Y2Fe3Al [R-3m], neutral Fe on the Al site (Fe_{Al}), 24-atom cell; r2SCAN; N(E) within ~0.4 eV of EF: 0.990 states/eV per atom; spin polarization near EF: -45.52 %; maximum site-projected spin moment: 2.635 μ_B
TlF3 [Pnma], (010) face, 7.1 Å film; vdW-DF-cx; VBM depth below vacuum: 9.5 eV